DFT results

Formula & System & Method & Remark & Bader charge of the attacked Ta [e] & Bader charge of the leaving O [e] \\
\hline
Ta$_{2}$O$_{5}$ (amorphous) & reaction Ta-O + H2S → Ta-SH + H-O of one molecule with one Ta-O bond, one bond picked for a low TS: Ta–O = 2.01 Å, attacked Ta CN 5 (O), leaving O CN 3 (Ta), angles to bond 100° and 141°, before the molecule approaches & r²SCAN+rVV10 & a learned potential made the glass & 2.91 & -1.26 \\